DFT results

With DFT (PBEsol), we obtain for YPt (space group P63/mmc) a density of states within about 0.2 eV of the Fermi energy of 0.410 states/eV per atom and an avg. Fermi velocity v<sub>F</sub> of 6.642 10⁵ m/s.

Calculations on Ba<sub>2</sub>PbF<sub>6</sub> (space group Immm) (biaxial ε<sub>∥</sub> = +0.8%, (010) plane) with MS-B86bl yield a V/N of 19.9 Å³ per atom.